Calculated properties

GGA-PBEsol run on Cs2SrSn2S4 (C2/m), Al at the Sn position, site fraction 1/6 finished: theoretical largest Eg near the Fermi energy = 0.412 eV, theoretical E_gap (HOMO-LUMO) = 0.000 eV
HSE06 hybrid DFT run on Nb8Rh (I4/mmm) (remark: doubtful: it includes the strain energy of another functional's geometry) finished: formation enthalpy = -0.19 eV atom⁻¹
OFR2 run on SrNi2Ga2 (P4/nmm), (100)-oriented surface, 6.3 Å slab (remark: doubtful: it includes the strain energy of another functional's geometry) finished: E_surf = 1.09 J/m²
r2SCAN meta-GGA run on Sb3Te2Se2 (C2/m), (110) surface, 12.2 Å film finished: near-Fermi-level density of states (DOS, window half-width ≈ 0.2 eV) = 0.251 states/eV per atom
GGA-PBEsol run on half-Heusler TiPtGe (F-43m), Ru at the Ti position, site fraction 1/8 (remark: doubtful: the cell isn't fully relaxed) finished: total spin moment ms of the cell = 0.000 Bohr magnetons, highest spin moment of any atom = 0.000 Bohr magnetons
GGA-PBEsol run on Fe3PtPd2 (Pmmm) finished: speed of sound (longitudinal, polycrystalline) = 5.270 km s⁻¹, shear sound speed (polycrystalline) = 2.827 km s⁻¹, elastic-constant Debye temperature TD = 396.9 K
RPA@r²SCAN run on Cu2C2N2SeS (Pm) finished: mixing enthalpy with respect to R3m CuCNS and R3m CuCNSe = 7.989 meV atom⁻¹
vdW-DF3-opt1 run on LaScC (Pmmn), (010)-oriented surface, 9.2 Å slab finished: near-Fermi-level density of states (DOS, window half-width ≈ 0.2 eV) = 1.037 states/eV per atom